Simulation summary

compound; space group; case; functional; formation energy with Fermi level at valence band top (charge +2) [eV]; formation energy with Fermi level at valence band top (charge 0) [eV]; formation energy with Fermi level at valence band top (charge -1) [eV]; formation energy with Fermi level at valence band top (charge -2) [eV]; formation energy with Fermi level at valence band top (charge -3) [eV]; formation energy with Fermi level at valence band top (charge -4) [eV]
La4Si2O7Se3; I41/amd; Se_Si defect, in the growth that favours it most; r²SCAN with HSE06 band edges; 6.04; 5.26; 6.71; 7.58; 9.67; 11.45